Computed values

When the (100) surface of Sr2Pt2Cd in Immm (4.5 Å film) is calculated with LDA, the density of states within about 0.2 eV of the Fermi energy is 0.388 states/eV per atom.

When the (001) surface of Li2HOI in Pnma (6.5 Å film) is calculated with PBEsol, the surface energy σ is 0.20 J/m².